* ZnCN₂ (No. 122), Er(Zn) center: r²SCAN with HSE06 band edges zero-phonon energy for hole capture at a centre of charge -1 3.34 eV, Franck–Condon shift for hole capture at charge -1 1.09 eV, mean phonon energy Eph for capture of a hole by the -1 charge state 93 meV, classical barrier height Eb for nonradiative h⁺ capture at q = -1 1.16 eV, vertical emission energy for radiative hole capture by the -1 state 2.25 eV, PL band width W(300 K) for hole capture by the -1 state 0.77 eV
* rutile MgF₂, Va(F) center: DD-RSH-CAM zero-phonon energy for hole capture at a centre of charge 0 10.47 eV, Franck–Condon shift for hole capture at charge 0 2.16 eV, mean phonon energy Eph for capture of a hole by the 0 charge state 55 meV, lower-bound Huang-Rhys factor for capture of a hole by the defect with charge 0 39.6, classical barrier height Eb for nonradiative h⁺ capture at q = 0 7.98 eV, vertical emission energy for radiative hole capture by the 0 state 8.31 eV
* NaP (No. 19), N(P) center, site at 0.11 0.56 0.53, multiplicity 4, Wyckoff letter a: r²SCAN with HSE06 band edges zero-phonon energy for hole capture at a centre of charge -1 1.36 eV, Franck–Condon shift for hole capture at charge -1 0.81 eV, mean phonon energy Eph for capture of a hole by the -1 charge state 18 meV, lower-bound Huang-Rhys factor for capture of a hole by the defect with charge -1 45.0, classical barrier height Eb for nonradiative h⁺ capture at q = -1 0.09 eV, vertical emission energy for radiative hole capture by the -1 state 0.55 eV
* LiNb6Cl19 (Pmma), interstitial H: r²SCAN+rVV10 with HSE06 band edges zero-phonon energy for hole capture at a centre of charge 0 0.85 eV, Franck–Condon shift for hole capture at charge 0 0.15 eV, mean phonon energy Eph for capture of a hole by the 0 charge state 35 meV, lower-bound Huang-Rhys factor for capture of a hole by the defect with charge 0 4.2, classical barrier height Eb for nonradiative h⁺ capture at q = 0 0.83 eV, vertical emission energy for radiative hole capture by the 0 state 0.70 eV
* InGa₂Sb₃ (No. 9), Sb(Ga) center, site at 0.0 0.42 -0.0, multiplicity 4, Wyckoff letter a: r²SCAN+rVV10 with HSE06 band edges zero-phonon energy for hole capture at a centre of charge +1 0.35 eV, Franck–Condon shift for hole capture at charge +1 0.10 eV, mean phonon energy Eph for capture of a hole by the +1 charge state 16 meV, lower-bound Huang-Rhys factor for capture of a hole by the defect with charge +1 6.1, classical barrier height Eb for nonradiative h⁺ capture at q = +1 0.16 eV, vertical emission energy for radiative hole capture by the +1 state 0.25 eV
* YCuSe₂ (No. 12), Va(Se) center, crystallographic site 4i, (x, y, z) = (0.38, 0, 0.71): r²SCAN with HSE06 band edges (remark: further charges may be stable) 0–0 transition energy for electron capture starting from charge state +2 1.07 eV, Franck-Condon shift dFC for capture of an electron by a center of charge +2 0.44 eV, mean phonon energy Eph for capture of an electron by the +2 charge state 15 meV, S (Huang–Rhys, lower bound) for e⁻ capture at q = +2 29.2, classical energy barrier to non-radiative electron capture by the defect in charge state +2 0.23 eV, vertical emission energy for radiative electron capture by the +2 state 0.63 eV
* YScO₂Se (No. 11), N(Se) center: r²SCAN with HSE06 band edges (remark: further charges may be stable) 0–0 transition energy for electron capture starting from charge state 0 2.34 eV, Franck-Condon shift dFC for capture of an electron by a center of charge 0 0.79 eV, mean phonon energy Eph for capture of an electron by the 0 charge state 35 meV, S (Huang–Rhys, lower bound) for e⁻ capture at q = 0 22.6, classical energy barrier to non-radiative electron capture by the defect in charge state 0 0.75 eV, vertical emission energy for radiative electron capture by the 0 state 1.54 eV
* Mg₂VN₃ (No. 36), Ni(Mg) center: r²SCAN with HSE06 band edges (remark: further charges may be stable) 0–0 transition energy for electron capture starting from charge state +1 1.94 eV, Franck-Condon shift dFC for capture of an electron by a center of charge +1 0.43 eV, mean phonon energy Eph for capture of an electron by the +1 charge state 77 meV, S (Huang–Rhys, lower bound) for e⁻ capture at q = +1 5.5, classical energy barrier to non-radiative electron capture by the defect in charge state +1 1.34 eV, vertical emission energy for radiative electron capture by the +1 state 1.51 eV
* Mg₂CdZnSe₄ (No. 121), Co(Mg) center: r²SCAN+rVV10 with HSE06 band edges 0–0 transition energy for electron capture starting from charge state +1 2.47 eV, Franck-Condon shift dFC for capture of an electron by a center of charge +1 0.25 eV, mean phonon energy Eph for capture of an electron by the +1 charge state 27 meV, S (Huang–Rhys, lower bound) for e⁻ capture at q = +1 9.3, classical energy barrier to non-radiative electron capture by the defect in charge state +1 4.89 eV, vertical emission energy for radiative electron capture by the +1 state 2.22 eV
* CaAs₂O₆ (No. 162), F(O) center: r²SCAN with HSE06 band edges (remark: further charges may be stable) zero-phonon energy for hole capture at a centre of charge -1 4.47 eV, Franck–Condon shift for hole capture at charge -1 1.48 eV, mean phonon energy Eph for capture of a hole by the -1 charge state 61 meV, lower-bound Huang-Rhys factor for capture of a hole by the defect with charge -1 24.4, classical barrier height Eb for nonradiative h⁺ capture at q = -1 1.51 eV, vertical emission energy for radiative hole capture by the -1 state 2.99 eV
* In6WO12 (R-3), N on O's site, site 18f at 0.02 0.18 0.88: r²SCAN with HSE06 band edges 0–0 transition energy for electron capture starting from charge state 0 1.97 eV, Franck-Condon shift dFC for capture of an electron by a center of charge 0 1.49 eV, mean phonon energy Eph for capture of an electron by the 0 charge state 50 meV, S (Huang–Rhys, lower bound) for e⁻ capture at q = 0 29.8, classical energy barrier to non-radiative electron capture by the defect in charge state 0 0.04 eV
* ZnPt3O6 (Cmmm), F on O's site, site 4j at 0 0.15 0.5: r²SCAN with HSE06 band edges (remark: further charges may be stable) 0–0 transition energy for electron capture starting from charge state +1 0.66 eV, Franck-Condon shift dFC for capture of an electron by a center of charge +1 0.30 eV, mean phonon energy Eph for capture of an electron by the +1 charge state 26 meV, S (Huang–Rhys, lower bound) for e⁻ capture at q = +1 11.7, classical energy barrier to non-radiative electron capture by the defect in charge state +1 0.11 eV, vertical emission energy for radiative electron capture by the +1 state 0.36 eV